Calculated properties

C16H14N2O4 in P-1, #2 was studied in r2SCAN+rVV10, where its theoretical band gap equals 2.75 eV.
Within DFT-HSE06, K2Ag2HfS4 in C222, #21 is found to have a theoretical band gap of 2.81 eV.
Within DFT-r2SCAN, Ba2AuSn2 in C2/m is found to have a resistivity times mean free path along worst axis of 75.7 ×10⁻¹⁶ Ω m².
Within r2SCAN+U, Li4Y3VO8 in C2, #5 is found to have an electron effective mass of 40.00 electron masses.
Within DFT-r2SCAN, Ti4GaC2 in Cmcm, #63 is found to have a shear modulus of 121 GPa, a Young's modulus of 295 GPa, a Poisson ratio of 0.22, a density of 5.21 g/cm³, a hydrostatic bulk modulus of 178 GPa and a universal anisotropy index of 0.28.
Within DFT-HSE06, Tl2Ni3PtS6 in P-3m1, #164 is found to have a theoretical least direct gap of 1.88 eV, a theoretical band gap with spin-orbit coupling of 1.53 eV and a theoretical least direct gap with spin-orbit coupling of 1.89 eV.
Within DFT-r2SCAN, BaSr3Np2N6 in C2/m, #12 is found to have a magnetic moment of 0.00 μB per atom.
kojonenite (Pd7SnTe2) was studied in DFT-HSE06, where its theoretical band gap equals 0.00 eV.
RhPt6Sn in P4/mmm, #123 was studied in DFT-r2SCAN, where its largest spin moment within a sphere equals 1.12 μB.
YAgW2O8 in P2/c was studied in r2SCAN shifted to the HSE06 gap, where its refractive index at 589 nm (along b) equals 2.20, its refractive index at 589 nm (at 10° from a) equals 2.23 and its refractive index at 589 nm (at 13° from c) equals 2.39.
Within r2SCAN+U+rVV10 shifted to the HSE06 gap, CsMnPuCl6 in P312, #149 is found to have a refractive index at long wavelengths of 1.60, an electronic permittivity of 2.56, a refractive index at 589 nm of 1.62, a birefringence at long wavelengths of 0.022, a birefringence at 589 nm of 0.024 and a Abbe number of 52.
Co2Zn in I4/mmm was studied in DFT-r2SCAN, where its wavelength (dip in reflectance) equals 630 nm and its reflectance (dip in reflectance) equals 56 %.
Within DFT-r2SCAN, Hf6PtBi in Pm-3, #200 is found to have an electrons per atom (filled shells, Bi 6p) of 3.4 and a band centre from the Fermi level (filled shells, Bi 6p) of -4.15 eV.
Within r2SCAN+rVV10 shifted to the HSE06 gap, Sr2CdAs2 in Cmc21, #36 is found to have a refractive index at long wavelengths of 2.97, an electronic permittivity of 8.84, a refractive index at 589 nm of 3.56, a birefringence at long wavelengths of 0.056, a birefringence at 589 nm of 0.161 and an onset of direct absorption at 1 per μm of 1.42 eV.
BaMnO(BO3) in Pnma was studied in r2SCAN+U, where its energy above hull equals 0.0 meV/atom and its density equals 4.96 g/cm³.
Within DFT-r2SCAN, MnIr4 in I4/m, #87 is found to have an elastic constant (C16) of -35.2 GPa.